| Crystal | Case | Theory | Remark | Result |
|---|---|---|---|---|
| interstitial Ga near the interface of amorphous HfO2 on amorphous InGaZn4O7 | 0.1 Å into the amorphous HfO2 from interface 2, bonded to 5 O at charge +3, bonded to 5 O at charge +1 | HISS | one site in one model; one charge is only metastable; the same calculation in HSE06 missed its lab check | ε(+3/+2) − E_VBM, a-InGaZn4O7 4.69 eV; ε(+3/+1) − E_VBM, a-InGaZn4O7 3.69 eV |
| C on O's site near the interface of amorphous Al2O3 on amorphous InGaZn4O7 | 0.3 Å into the amorphous Al2O3 from interface 1 | TASK | one site in one model; a metastable level in HSE06; the same calculation in HSE06 missed its lab check | ε(+1/0) − E_VBM, a-InGaZn4O7 1.29 eV; ε(0/-1) − E_VBM, a-InGaZn4O7 1.87 eV |